Compound	Functional	Result
HfO2(011) (Pbca)/GaPO4(10-10) heterojunction	r2SCAN+rVV10 with HSE06 band edges	VBO (HfO2 relative to GaPO4) 3.62 eV; CBO (HfO2 relative to GaPO4) 2.92 eV
Ca2Ta2O7(110)/cubic ZrO2(110) heterojunction	r2SCAN+rVV10 with HSE06 band edges	VBO (Ca2Ta2O7 relative to ZrO2) 0.848 eV; CBO (Ca2Ta2O7 relative to ZrO2) -0.435 eV